{"compound": "Cr3GaN", "space_group": "Cmcm", "method": "r2SCAN", "remark": "doubtful", "net moment [μB/atom]": 0.40}
{"compound": "CsUAuTe3", "space_group": "Cmcm", "system": "under biaxial strain of +2.4% in the (010) plane", "method": "PBEsol", "net moment [μB/atom]": 0.33}
{"compound": "VMo4S4Se6", "space_group": "P3m1", "system": "same cell size and shape as VSn4S4Se6", "method": "rev-vdW-DF2", "net moment [μB/atom]": 0.33}
{"compound": "Ti4CoCu8Al3", "space_group": "P4/mmm", "system": "under biaxial strain of +1.6% in the (001) plane", "method": "HISS", "remark": "doubtful: the cells may be in different spin or electronic states, so their differences needn't come from the stated change", "net moment [μB/atom]": 0.41}
{"compound": "epsilon carbide (Fe3C)", "system": "under biaxial strain of -0.75% in the (0001) plane", "measured": "unstrained Fe3C (cementite, Pnma): saturation moment per atom 1.2 μB (291 K, average per Fe atom at 18 C)", "method": "MS0", "net moment [μB/atom]": 1.60}
{"compound": "MnPt5Zn4", "space_group": "P4/mmm", "method": "HSE06", "net moment [μB/atom]": 0.47}
{"compound": "TiVCr2N4", "space_group": "Pmmm", "method": "LAK", "net moment [μB/atom]": 0.69}
{"compound": "Ta3TiMn8Al4", "space_group": "Pm-3m", "method": "rMS-RPBEl", "remark": "doubtful", "net moment [μB/atom]": 0.56}